* ordered In0.125Al0.875N in #8, Be_{Al} defect, an ordered alloy, on the 4b site with 4 N neighbours at a mean 1.89 Å: DFT (r2SCAN) Bader charge of the Be atom (defect charge -1) 1.73 e
* 2H-MoS2 in P63/mmc, Be on Mo's site: r2SCAN+rVV10 (remark: this charge state isn't settled) Bader charge of the Be atom (defect charge -3) 1.68 e
* 2H-tungsten diselenide, Be_{W} defect: r2SCAN+rVV10 Bader charge of the Be atom (defect charge 0) 1.63 e, Bader charge of the Be atom (defect charge -1) 1.63 e, Bader charge of the Be atom (defect charge -2) 1.59 e
* ordered Ge0.25Si0.75 in #115, Be_{Si} defect, an ordered alloy, on the 2g site with 2 Si + 2 Ge neighbours at a mean 2.38 Å: DFT (r2SCAN) (remark: may be far off, from a poor partition) Bader charge of the Be atom (defect charge 0) 1.47 e, Bader charge of the Be atom (defect charge -1) 1.47 e, Bader charge of the Be atom (defect charge -2) 1.48 e